HSE06 predicts that an interstitial H atom near the interface of a SiO2 layer on Si(001) (d = 1.2 Å into Si from interface 1, 2-fold Si coordination for q = +1, 1-fold for q = -1) (remark: one site in one model; this method missed its lab check) has an E(+1/-1) − EV, with EV of Si of 0.71 eV, a trap level depth Ec − Et for the +1/-1 transition, relative to Ec of silicon of 0.41 eV, a (+1/-1) charge transition level above the a-SiO2 VBM of 4.32 eV and a conduction band minimum of amorphous SiO2 minus the (+1/-1) charge transition level of 3.16 eV.

HISS predicts that interstitial H near the interface of HfO2/SiO2 on Si(110) (1.8 Å into the amorphous SiO2 from interface 1, the upper (110) face of Si against SiO2, bonded to 1 O at charge +1, bonded to 1 Hf + 1 Si at charge -1) (remark: one site in one model; one charge is only metastable; the H stays a proton, with its electrons on the stack's own atoms; the same calculation in HSE06 missed its lab check) has an E(+1/0) − EV, with EV of Si of 1.54 eV.